| formula | space group | system | functional | remark | result |
|---|---|---|---|---|---|
| FeAl | Pm-3m, No. 221 | in shear on (112) along [-1-11], other stresses relaxed | DFT (r2SCAN) | a lower, probably false magnetic state was set aside; run without spin, though a magnetic state lies lower at the highest stress | ρv² of the slowest elastic wave under 7% shear strain 69.9 GPa |
| TaC | Fm-3m, No. 225 | in tension along [111], other stresses relaxed | DFT (r2SCAN) | past the first instability in r2SCAN | ρv² of the slowest elastic wave at 12.5% elongation 116.9 GPa; ρv² of the slowest elastic wave at 15% elongation 83.3 GPa; ρv² of the slowest elastic wave at 17.5% elongation 51.0 GPa; ρv² of the slowest elastic wave at 27.5% elongation -64.3 GPa |
| La2O3 | P-3m1 | A-type structure, in tension along [2-1-10], other stresses relaxed | DFT (r2SCAN) | - | ρv² of the slowest elastic wave at 5% elongation 12.7 GPa |
| ZrAl₃ | I4/mmm, No. 139 | D023 structure, in tension along [001], other stresses relaxed | DFT (r2SCAN) | past the first instability in r2SCAN | ρv² of the slowest elastic wave at 15% elongation 33.6 GPa |
| RuSi | Pm-3m, No. 221 | in shear on (112) along [-1-11], other stresses relaxed | DFT (r2SCAN) | past the first instability in r2SCAN | ρv² of the slowest elastic wave under 17.5% shear strain 14.5 GPa |
| BaF₂ | Fm-3m, No. 225 | fluorite-type structure, in shear on (111) along [11-2], other stresses relaxed | DFT (r2SCAN) | - | ρv² of the slowest elastic wave under 21% shear strain 12.7 GPa; ρv² of the slowest elastic wave under 24.5% shear strain 8.8 GPa |
| WC | P-6m2, No. 187 | WC-type structure, in compression along [10-10], other stresses relaxed | DFT (r2SCAN) | past the first instability in r2SCAN | effective elastic modulus of the slowest sound wave at a compressive strain of 16% -10.1 GPa |